Calculated properties

Calculations on gaseous LaO(OH) (name: hydroxooxolanthanum) with binary-encounter-Bethe (BEB) theory on Hartree-Fock orbitals with an ωB97M-V threshold (remark: not checked against measurements; Hartree-Fock's electronic state may differ from DFT's) yield a peak value of the total electron ionisation cross-section Q_ion of 9.48 Å² and an E(σ_max) for electron-impact ionization of 80 eV. With binary-encounter-Bethe (BEB) theory on Hartree-Fock orbitals with an ωB97M-V threshold, we obtain for gaseous IrI2 (name: iridium diiodide) (remark: not checked against measurements; Hartree-Fock's electronic state may differ from DFT's) a peak value of the total electron ionisation cross-section Q_ion of 15.0 Å² and an E(σ_max) for electron-impact ionization of 58 eV. Calculations on gaseous MgEt(NH2) (name: amido(ethyl)magnesium) with binary-encounter-Bethe (BEB) theory on Hartree-Fock orbitals with an ωB97M-V threshold (remark: not checked against measurements) yield a peak value of the total electron ionisation cross-section Q_ion of 11.6 Å² and an E(σ_max) for electron-impact ionization of 67 eV. With binary-encounter-Bethe (BEB) theory on Hartree-Fock orbitals with an ωB97M-V threshold, we obtain for gaseous Al(CF3)3 (name: tris(trifluoromethyl)aluminium) (remark: not checked against measurements) a peak value of the total electron ionisation cross-section Q_ion of 14.4 Å² and an E(σ_max) for electron-impact ionization of 120 eV. With binary-encounter-Bethe (BEB) theory on Hartree-Fock orbitals with an ωB97M-V threshold, we obtain for gaseous WCl6 (name: tungsten hexachloride) (remark: not checked against measurements; Hartree-Fock's electronic state may differ from DFT's) a peak value of the total electron ionisation cross-section Q_ion of 21.6 Å² and an E(σ_max) for electron-impact ionization of 73 eV. With binary-encounter-Bethe (BEB) theory on Hartree-Fock orbitals with an ωB97M-V threshold, we obtain for gaseous WF5 (name: tungsten pentafluoride) (remark: not checked against measurements; Hartree-Fock's electronic state may differ from DFT's) a peak value of the total electron ionisation cross-section Q_ion of 8.00 Å² and an E(σ_max) for electron-impact ionization of 125 eV. With binary-encounter-Bethe (BEB) theory on Hartree-Fock orbitals with an ωB97M-V threshold, we obtain for gaseous CoH(CO)4 (name: tetracarbonylhydridocobalt) (remark: not checked against measurements; its ionization threshold is unsure; Hartree-Fock's electronic state may differ from DFT's) a peak value of the total electron ionisation cross-section Q_ion of 13.4 Å² and an E(σ_max) for electron-impact ionization of 106 eV. With binary-encounter-Bethe (BEB) theory on Hartree-Fock orbitals with an ωB97M-V threshold, we obtain for gaseous Ga(OAc)2 (name: bis(acetato)gallium) (remark: not checked against measurements) a peak value of the total electron ionisation cross-section Q_ion of 15.8 Å² and an E(σ_max) for electron-impact ionization of 92 eV. With binary-encounter-Bethe (BEB) theory on Hartree-Fock orbitals with an ωB97M-V threshold, we obtain for gaseous SnMe3(OCH2CF3) (name: trimethyl(2,2,2-trifluoroethoxo)tin) (remark: not checked against measurements) a peak value of the total electron ionisation cross-section Q_ion of 19.6 Å² and an E(σ_max) for electron-impact ionization of 86 eV. With binary-encounter-Bethe (BEB) theory on Hartree-Fock orbitals with an ωB97M-V threshold, we obtain for gaseous SiH3(NCO) (name: (isocyanato)silane) (remark: not checked against measurements) a peak value of the total electron ionisation cross-section Q_ion of 8.05 Å² and an E(σ_max) for electron-impact ionization of 80 eV. With binary-encounter-Bethe (BEB) theory on Hartree-Fock orbitals with an ωB97M-V threshold, we obtain for gaseous ZnPh2 (name: diphenylzinc) (remark: not checked against measurements) a peak value of the total electron ionisation cross-section Q_ion of 27.9 Å² and an E(σ_max) for electron-impact ionization of 74 eV. With binary-encounter-Bethe (BEB) theory on Hartree-Fock orbitals with an ωB97M-V threshold, we obtain for gaseous GeHF3 (name: trifluorogermane) a peak value of the total electron ionisation cross-section Q_ion of 5.51 Å².